{"compound": "Zn at the Σ11 (113)[1-10] symmetric tilt grain boundary in fcc Ir", "system": "substituting for Ir, 1.17 solute atoms per nm²", "method": "r²SCAN", "nearest-neighbour Zn–Ir spacing (minimum) [Å]": 2.55, "Bader charge of the Zn solute [e]": 0.67, "dilation normal to the GB plane relative to the clean GB [Å]": -0.01}
{"compound": "amorphous InGaZnO4 (cooled at 270 K/ps)", "system": "O atom (bonded to 1 In, 1 Ga and 2 Zn; 2.86 Å from the defect) at interstitial H (charge -1; as a hydroxyl; nearest metals In at 2.6 Å, In at 2.7 Å, Ga at 2.8 Å, In at 2.8 Å and In at 3.0 Å)", "method": "HSE06 on r2SCAN geometries", "remark": "such values missed their lab check; a learned potential made the glass; metals trap two of the electrons, and in HSE06 such forms are almost never as stable as charge +1; includes a lasting rearrangement of the glass", "¹⁷O C_Q [MHz]": -3.34}
{"compound": "dissociative ionization of gas-phase LuI3 by electron impact to give LuI2⁺ + I + 2e⁻", "method": "CCSD(T)//ωB97X-D3(BJ)", "remark": "not checked against measurements", "minimum energy thermochemically required for the reaction at 0 K [eV]": 10.49}
{"compound": "a free-standing (110) film of 8 cation layers cut from polar orthorhombic (Pca21) HfO2", "system": "polar axis c, 1×2 cell, bare", "method": "r2SCAN+rVV10", "remark": "not checked against measurements", "E_surf (mean of both faces) [J m-2]": 2.07, "energy with respect to the bulk monoclinic (P21/c) phase [meV per cation]": 634.9, "energy of the parent bulk crystal relative to the bulk monoclinic (P21/c) phase [meV per cation]": 44.8, "abs. face-to-face vacuum-level offset [eV]": 0.00}
{"compound": "p(2×1)-O/Mo(110) (0.5 ML, threefold hollow)", "system": "surface Mo atom (bonded to H, 2 O and 10 Mo; 1.1 Å below the adsorbate-free surface's top heavy atom) beside reacted SiH3(NMe2) (split into C2H8NSi (on Mo and O) and H (on Mo)), coverage 0.89 per nm²", "method": "PBEsol ΔSCF on r2SCAN+rVV10 geometries", "remark": "its lab check passed, but had no case like this; other products may be lower", "binding energy of the Mo 3d5/2 photoemission line (zero at the Fermi level, calibrated using one measured line) [eV]": 228.27, "Mo 3d5/2 binding energy shift relative to the substrate peak [eV]": 0.37}
{"compound": "the reaction CH3CH2I* → CH2CH2I* + H* on Ru(0001) precovered with 5.9 CH3 per nm²", "system": "1.02 nm² cell", "method": "harmonic transition-state theory on RPBE//rev-vdW-DF2", "remark": "any barrier to entering the layer is left out; the saddle is mainly another motion than the bond's breaking; further bonds break past the saddle", "log₁₀ of the reaction probability per gas-surface collision at 300 °C, without blocking by the layer": -11.5}
{"compound": "otherwise Br-covered Si(001) with a (2×1) reconstruction", "system": "reaction SiH4(g) → SiH3* + H* (dissociative adsorption) at the two atoms of one dimer (bare Si and bare Si), 2.36 nm² cell", "method": "r2SCAN+rVV10", "Si-Si internuclear distance across the new bond in the optimized product structure [Å]": 2.35, "d(H-Si) of the new bond, product [Å]": 1.49}
{"compound": "α-quartz SiO2", "space_group": "P3221", "system": "Cu on Si's site, charge 0, spin 3/2, about C2 symmetry, nucleus: Si with 4 O at 1.61 Å, 5.84 Å from the atom with the most spin, mean of 2 alike", "method": "r2SCAN on HSE06 geometries", "spin-up minus spin-down electron count in the atom's Voronoi cell [electrons]": 0.001}